Simulation summary

When the etch step (*Si)SiH3 + H(g) → *Si• + SiH4(g) (H• breaking the last Si-Si back bond; once the site has reacted with 2 H2) on hydrogen-passivated Si₀.₅Ge₀.₅(100)-2×1 surface with a single H bonded to every dimer atom (at a site with one Si that starts bonded to H at 1.48, H at 1.49, H at 1.49 and Si at 2.35 Å, whose 2.35 Å bond breaks, 1.22 nm² cell) is calculated with HSE06-D3(BJ)//r2SCAN+rVV10 (remark: not checked against measurements; may include the relief of strain in an etched pit; one random arrangement of the alloy), the reaction energy (from the separated reactants to the separated products) is -1.09 eV, the reaction energy (from the separated reactants to the adsorbed products, before desorption) is -1.46 eV and the desorption energy of the gaseous product is 0.37 eV.

We ran optB88-vdW//rev-vdW-DF2 on the surface reaction CH₃I_ads → CH₃_ads + I_ads on single-crystal Ru(0001) (remark: not checked against measurements) and found that its reaction energy (each species adsorbed separately) is -1.84 eV.

When the reaction O-H* + O-Hf(NEtMe)3* → (O)2Hf(NEtMe)2* + HNEtMe (later ligand exchange; following O-H* + Hf(NEtMe)4 → O-Hf(NEtMe)3* + HNEtMe; the grafted Hf is bonded to one O of the surface) on Si(100)-(2×1), with one OH and one H on each dimer, and every OH on the same side of the row (1.18 nm² cell) is calculated with ωB97M-V//r2SCAN+rVV10 (remark: not checked against measurements; may be largely strain), the reaction energy (to the separated products) is -0.02 eV, the reaction energy (to the adsorbed products, before desorption) is -1.04 eV and the desorption energy of the gaseous product is 1.03 eV.

We ran r2SCAN+rVV10 on the reaction Cl* + H* → HCl(g) (recombinative desorption) at neighbouring atoms of two dimers in one row (Si-Cl and Si-H) on Si(001) 2×1 surface, H-terminated away from the reaction site, with one P atom in the nearest top-layer site of the same kind not bonded to the reaction site (P site unoccupied by H, 2.36 nm² periodic cell) (remark: not checked against measurements) and found that its reaction energy (to the separated products) is 3.14 eV, its reaction energy (to the adsorbed products, before desorption) is 2.94 eV and its desorption energy of the gaseous product is 0.20 eV.

We ran RPBE//rev-vdW-DF2 on the reaction Zn(C2H5)* + H* → Zn* + C2H6* on W(110) (remark: this method puts whole depositions too far uphill) and found that its reaction energy (each species adsorbed separately) is 0.20 eV.

When MoF* dissociation to Mo* and F* on Mo(110) at a preadsorbed C coverage of 8.9 nm⁻² (in-plane cell area 1.12 nm²) is calculated with r2SCAN+rVV10//rev-vdW-DF2 (remark: this method puts whole depositions too far uphill; the surface itself rearranges; the layer rearranges into a higher form than its reference, and a lower one may exist; the layer rearranges into a lower form than its reference; the layer has a lower arrangement that the search missed; may include a further rebuilding of the surface), the reaction energy (each species adsorbed separately) is -0.24 eV.

We ran RPBE//rev-vdW-DF2 on the reaction Al(EtCp)Cl2* → Al(EtCp)Cl* + Cl* on Al/Ni-terminated NiAl(110) (remark: this method puts whole depositions too far uphill) and found that its reaction energy (each species adsorbed separately) is 0.20 eV.

When loss of one O atom from adsorbed HCHO to the surface, forming CH₂* and O*, on Si-terminated Mo₅Si₃(110) is calculated with optB88-vdW//rev-vdW-DF2 (remark: not checked against measurements), the reaction energy (each species adsorbed separately) is -1.00 eV.

We ran RPBE//rev-vdW-DF2 on the reaction Mo(N(CH3)2)* + H* → Mo* + HN(CH3)2* on Si-terminated Mo3Si(110) (remark: this method puts whole depositions too far uphill) and found that its reaction energy (each species adsorbed separately) is 0.10 eV.

When the reaction O-H* + MoCl5 → O-MoCl4* + HCl at a full inhibitor layer of CF3C2H4SH (bound by CF3C2H4SH + OH* → C3H4SF3* + H2O; 2.7 per nm²), less one molecule per cell, on amorphous Al₂O₃ film surface with an areal OH density of 7.2/nm² (A = 1.11 nm² per cell) is calculated with r2SCAN+rVV10 (remark: not checked against measurements; one patch of a glass that a learned potential made; the slab has a lower form), the reaction energy (from the separated reactants to the adsorbed products) is -1.05 eV and the reaction energy (from the separated reactants to the separated products) is -0.65 eV.

We ran PBE0-D3(BJ) on r2SCAN+rVV10 geometries on the reaction Si-N + HCl → Si-Cl + H-N of one molecule with one Si-N bond in Si₃N₄ (amorphous) (on average for 3 bonds taken as representative) (remark: the same calculation in r2SCAN+rVV10 missed its lab check on reaction energies; a learned potential made the glass; many such bonds gave no path; at some sites the attacked bond doesn't fully break) and found that its reaction energy (from the free gas and the empty glass, negative if favourable) is 1.72 eV.

We ran r2SCAN+rVV10//rev-vdW-DF2 on the reaction C6H6* → cyclo[CCHCHCHCHCH]* + H* on Si-terminated TiSi(210) (axes b < c < a) (remark: not checked against measurements) and found that its reaction energy (each species adsorbed separately) is 0.13 eV.

We ran r2SCAN+rVV10 on the reaction Si-Si + HCl → Si-Cl + H-Si of one molecule with one Si-Si bond in hydrogenated amorphous silicon carbide (SiC:H) with 42% H (modelled as Si40C44H60) (at one 2.28 Å bond picked for a low transition state, with the attacked Si bonded to 2 C and 2 Si, and the leaving Si to 3 C and 1 Si at angles of 103°, 112° and 117° to the bond) (remark: this method missed its lab check on reaction energies; the glass is a bond-switching model; other bonds change too) and found that its reaction energy (from the free gas and the empty glass, negative if favourable) is 0.88 eV.

We ran optB88-vdW//rev-vdW-DF2 on *CH₃CH₂OH → *CH₂CH₂OH + *H on Ir(111) predosed with fluorine to 11.6 atoms nm⁻² (in-plane cell area 1.03 nm²) (remark: not checked against measurements) and found that its reaction energy (each species adsorbed separately) is -0.04 eV.

When the reaction Ru(cymene)(chd) → Ru(cymene)* + chd (Ru(cymene)(chd) = (1,3-cyclohexadiene)(p-cymene)ruthenium) on amorphous HfO₂ film surface with an areal OH density of 6.7/nm² (A = 1.19 nm² per cell) is calculated with HSE06-D3(BJ)//r2SCAN+rVV10 (remark: not checked against measurements; one patch of a glass that a learned potential made), the reaction energy (from the separated reactants to the adsorbed products) is 1.17 eV, the reaction energy (from the separated reactants to the separated products) is 1.76 eV, the reaction energy (from the separated reactants to the separated products, with the surface annealed) is 1.37 eV and the desorption energy of the gaseous product is 0.58 eV.

When the reaction O-H* + Ru(C6H6)(chd) → O-Ru(C6H6)(chd·H)* (Ru(C6H6)(chd) = (benzene)(1,3-cyclohexadiene)ruthenium) at a full inhibitor layer of acetic acid (bound by AcOH + OH* → C2H3O2* + H2O; 3.4 per nm²), less one molecule per cell, on amorphous SiO₂ film surface with an areal OH density of 4.1/nm² (A = 1.45 nm² per cell) is calculated with HSE06-D3(BJ)//r2SCAN+rVV10 (remark: not checked against measurements; a spectator ligand has slipped on or left its metal; one patch of a glass that a learned potential made; the slab has a lower form), the reaction energy (from the separated reactants to the adsorbed products) is 0.40 eV.

We ran RPBE//rev-vdW-DF2 on the reaction Al(acac)(CH3)* → Al(acac)* + CH3* on Cu(111) (acac: acetylacetonate) (remark: this method puts whole depositions too far uphill) and found that its reaction energy (each species adsorbed separately) is 0.78 eV.

We ran r2SCAN+rVV10//rev-vdW-DF2 on the reaction C2H4* → 2 CH2* on Si-terminated C49-TiSi2(021) (axes a < c < b) (remark: not checked against measurements) and found that its reaction energy (each species adsorbed separately) is 0.00 eV.

When the reaction Rh(CO)* → Rh* + CO* on Si-terminated MnP-type RhSi(011) (axes b < a < c) is calculated with optB88-vdW//rev-vdW-DF2 (remark: this method puts whole depositions too far uphill), the reaction energy (each species adsorbed separately) is 0.84 eV.

When the reaction H2O* + I* → HI* + OH* on Ni-terminated δ-Ni2Si(100) (axes b < a < c) is calculated with optB88-vdW//rev-vdW-DF2 (remark: not checked against measurements), the reaction energy (each species adsorbed separately) is 1.18 eV.

When the reaction cyclo[CH2CH2CHCHCH2CHCHCH]* + O* → cyclo[CCH2CH2CHCHCH2CHCH]* + OH* on Rh(211) is calculated with r2SCAN+rVV10//rev-vdW-DF2 (remark: not checked against measurements; the slab's lower magnetic state isn't used), the reaction energy (each species adsorbed separately) is -0.45 eV.

When the reaction Ti(N(CH3)2)2(NH2)Cl* → Ti(N(CH3)2)2(HCl)(NH)* on N/Ti-terminated TiN(100) is calculated with rev-vdW-DF2 (remark: this method puts whole depositions too far uphill), the reaction energy (each species adsorbed separately) is 2.49 eV.

We ran rev-vdW-DF2 on the reaction MoH2Cp2* → MoH2(cyclo[CCHCHCHCH])(Cp)* + H* on Si-terminated hexagonal MoSi2(10-11) (remark: this method puts whole depositions too far uphill) and found that its reaction energy (each species adsorbed separately) is -1.47 eV.

We ran RPBE//rev-vdW-DF2 on the reaction Co(tmeda)Cl2* + Al(C2H5)2* → Co(tmeda)Cl* + Al(C2H5)2Cl* on Al/Co-terminated CoAl(110) (tmeda: tetramethylethylenediamine) (remark: this method puts whole depositions too far uphill; may include the slab's own magnetism) and found that its reaction energy (each species adsorbed separately) is -0.58 eV.